ordered Ga₀.₂₅Al₀.₇₅N (11-20) in P3m1, #156, 4.7 Å film
functional: PBE+D4
electron affinity (EA): 3.58 eV

W2MoS4Se2 in Cm, sheet, 2 layers
functional: DFT (LDA)
remark: doubtful
electron affinity (EA): 4.74 eV

Hf1 S5 Se1 Sn1 Zr1, 2D sheet
functional: optB88-vdW
electron affinity (EA): 5.78 eV

ordered LiGaSe₁.₅S₀.₅ (0 1 0) in Cm, #8, 3.9 Å film
functional: DFT-PBEsol
electron affinity (EA): 3.57 eV

Pb1 Se1 Sn4 Te4 (1 1 0) in I4mm, #107, 9.6 Å film
functional: DFT-PBE
electron affinity (EA): 3.85 eV

ordered AlP₀.₆As₀.₄ (11-20) in R3m, #160, 7.9 Å film
functional: DFT-PBE
electron affinity (EA): 4.30 eV

ordered PbS₀.₆Se₀.₄ (11-20) in R-3m, #166, 4.2 Å film
functional: DFT-PBEsol
electron affinity (EA): 3.17 eV

Br1 Ge1 I1 in P3m1, #156, 2D sheet, 3 layers
functional: DFT-r2SCAN
remark: doubtful
electron affinity (EA): 3.53 eV

ordered GaP₀.₄As₀.₆ (11-20) in R3m, #160, 6.0 Å film
functional: DFT-PBE
electron affinity (EA): 4.75 eV

ordered Sn₀.₂₅Si₀.₂₅Ge₀.₅ (11-20) in R3m, #160, 8.2 Å film, hydrogen-capped
functional: DFT-r2SCAN
electron affinity (EA): 3.35 eV

BiSbSTe2 in C2/m, sheet, 2 layers
functional: PBE+D3(BJ)
electron affinity (EA): 4.42 eV

SrS, (110) film, about 8 Å thick, with Ca for the outermost Sr
functional: SCAN
electron affinity (EA): 2.13 eV

CrTaO4 in I41md, (110) surface, 4.6 Å film
functional: DFT-HSE06
electron affinity (EA): 4.21 eV

cubic SrF₂ (1 1 1), 13.3 Å film
functional: HSEsol
electron affinity (EA): 1.06 eV

AlB2N3 in Cm, (010) surface, 5.3 Å film
functional: HSE06@PBE
electron affinity (EA): 2.36 eV

ordered BeCd₀.₅Zn₀.₅Te₁.₅Se₀.₅ (0 1 0) in Cm, #8, 10.3 Å film
functional: DFT (LDA)
electron affinity (EA): 3.80 eV